Computed values

Si, Te substitutional complexed with a C interstitial defect, μ_tot(q = +2) = 0 μB, μ_tot(q = +1) = 1 μB
functional: DFT-r2SCAN
remark: other motions may carry the capture; the carrier changes its orbital on the way; such barriers missed their lab check, and real ones can be far lower
Marcus capture barrier (electron capture at charge +2): 0.05 eV

4H-SiC (space group P63mc), N on C's site next to interstitial N, on the quasi-cubic site of C, net spin 1 μB at charge +1 and 0 μB at charge 0, in a metastable form at charge 0
functional: DD-r2SCAN
remark: it has rearranged away from the named sites; other motions may carry the capture; the carrier changes its orbital on the way; such barriers missed their lab check, and real ones can be far lower
Marcus capture barrier (electron capture at charge +1): 0.09 eV

wurtzite ZnO (space group P63mc), As on O's site, net spin 1 μB at charge +4 and 0 μB at charge +3
functional: HISS
remark: it has rearranged away from the named sites; one charge is never the lowest (negative U); the same atoms are lower as another defect; an unsure charge correction; such barriers missed their lab check, and real ones can be far lower
Marcus capture barrier (electron capture at charge +4): 0.57 eV
classical capture barrier from the configuration-coordinate curves (hole capture at charge +3): 0.00 eV
Marcus capture barrier (hole capture at charge +3): 0.00 eV

zincblende ZnS, Cu atom occupying a Zn lattice site, μ_tot(q = 0) = 1 μB, μ_tot(q = -1) = 0 μB
functional: DFT-HSE06
remark: such barriers missed their lab check, and real ones can be far lower
Marcus capture barrier (hole capture at charge -1): 0.58 eV

zinc-blende GaP (space group F-43m), Os on Ga's site, net spin 1 μB at charge 0 and 2 μB at charge -1
functional: DFT-HSE06
remark: the spin is unsure; such barriers missed their lab check, and real ones can be far lower
Marcus capture barrier (electron capture at charge 0): 0.45 eV

wurtzite AlN (space group P63mc), C on Al's site, net spin 0 μB at charge -1 and 1 μB at charge -2, in a metastable form at charge -1
functional: DFT-HSE06
remark: it has rearranged away from the named sites; one charge is never the lowest (negative U); other motions may carry the capture; the carrier changes its orbital on the way; one vibration describes it poorly; from an extrapolated curve; such barriers missed their lab check, and real ones can be far lower
Marcus capture barrier (hole capture at charge -2): 1.03 eV

A-type La₂O₃, Ge atom occupying a La lattice site, overall spin moment 1 μB when the defect charge is 0, 0 μB when it is -1, metastable arrangement when it is -1
functional: DFT-r2SCAN
remark: one charge is never the lowest (negative U); such barriers missed their lab check, and real ones can be far lower
Marcus capture barrier (electron capture at charge 0): 0.03 eV

anatase TiO₂ (space group I4₁/amd, #141), N atom occupying an O lattice site, overall spin moment 2 μB when the defect charge is +3, 1 μB when it is +2, metastable arrangement when it is +2
functional: DD-r2SCAN
remark: one charge is never the lowest (negative U); one vibration describes it poorly; such barriers missed their lab check, and real ones can be far lower
Marcus capture barrier (electron capture at charge +3): 0.01 eV